Calculated properties

With DFT (r2SCAN), we obtain for MoPd3Rh5 [Imm2] a mean Rh–neighbor distance (12 nearest neighbors) of 2.721 Å. With DFT (PBEsol), we obtain for Fe2Pt3Rh4 [C2/m] (remark: not the ground state) a mean Rh–neighbor distance (12 nearest neighbors) of 2.682 Å. With DFT (PBEsol), we obtain for Co4IrRh2 [Imm2] a mean Rh–neighbor distance (12 nearest neighbors) of 2.586 Å. Calculations on Co5PtRh2Ru2 [C2/m] with DFT (PBEsol) yield a mean Rh–neighbor distance (12 nearest neighbors) of 2.590 Å. With DFT (PBEsol), we obtain for Co6Ir3RhRu4 [Pm] a mean Rh–neighbor distance (12 nearest neighbors) of 2.607 Å and a mean Ir–neighbor distance (12 nearest neighbors) of 2.622 Å. Calculations on Ag6Au3Ni2Rh [Cmmm] with DFT (r2SCAN) yield a mean Rh–neighbor distance (12 nearest neighbors) of 2.744 Å. With DFT (r2SCAN), we obtain for IrRh3Ru2Zr2 [Fmmm] a mean Rh–neighbor distance (12 nearest neighbors) of 2.786 Å. Calculations on Co4Ni3RhRu4 [Fmm2] with DFT (PBEsol) yield a mean Rh–neighbor distance (12 nearest neighbors) of 2.578 Å. With DFT (PBEsol), we obtain for CoMoRhRu [Pmm2] a mean Rh–neighbor distance (12 nearest neighbors) of 2.638 Å. With DFT (PBEsol), we obtain for Co2Pt6RhSc3 [C2/m] a mean Rh–neighbor distance (12 nearest neighbors) of 2.760 Å and a mean Co–neighbor distance (12 nearest neighbors) of 2.748 Å. With DFT (r2SCAN), we obtain for Pd3RhNi [Cm] a mean Rh–neighbor distance (12 nearest neighbors) of 2.707 Å and a mean Pd–neighbor distance (12 nearest neighbors) of 2.715 Å.